compound; space group; case; method; remark; ΔE_f [eV atom⁻¹]
Co5NiSi6; C2/m; -; DFT (r2SCAN); doubtful: it includes the strain energy of another functional's geometry; -0.32
Cd5MgS5Te; P3m1; -; hybrid DFT (HSE06); -; -0.82
Sn4Pb2S3Te3; Pm; -; DFT (PBEsol); -; -0.37
InSbSeTe2; R-3m; R-3m configuration, 33% heteroatomic pairs; r2SCAN+D3(BJ); -; -0.33
SrCaSnGeSe4; P-1; -; PET-OMAD-S (machine-learned potential); -; -1.13
NbFeGa5; P4/mmm; -; PET-OMat-S (machine-learned potential); -; -0.18
MgAg2SiTe4; I-42m; -; N12; -; -0.18
MgY5Mn3Ni3; Imm2; -; DFT (PBEsol); -; 0.09
Ti2Ag2ZnF14; C2/m; -; hybrid DFT (HSE06); -; -2.57
CoMn2NbO6; P1; -; DFT (PBEsol); -; -1.74
Ca2ZnS3; P-3m1; -; WC; -; -1.80
LaSeBr; Pnma; -; DFT (PBEsol); -; -2.05